With HSE12s, we obtain for Sc$_{Ir}^{0}$ in Sc$_3$IrO$_7$ [C222$_1$, no. 20] (calculated in a cell of 44 atoms) (remark: not the ground state) a net spin magnetic moment per cell of 8 μ_B and a max. atomic spin moment m$_s$ of 1.402 μ_B.
With HSE12s, we obtain for the (100) surface plane of V$_7$Co [I4/mmm, no. 139] (slab thickness = 6.2 Å) a computed band gap E$_g$ of 0.00 eV.
With SevenNet-0 (machine-learned potential), we obtain for V$_{Te}^{0}$ in vacancy-ordered double perovskite cesium tellurium bromide [Fm$\bar{3}$m, no. 225] (36-atom host supercell, chemical potentials taken from the elemental phases) a formation energy E$_f$ of 3.26 eV.
Calculations on V$_{Nb}^{0}$ in Ta$_5$NbC$_6$ [P$\bar{3}$m1, no. 164] (48-atom host supercell, chemical potentials taken from the elemental phases) with MACE-MPA-0 (machine-learned potential) yield a formation energy E$_f$ of 4.17 eV.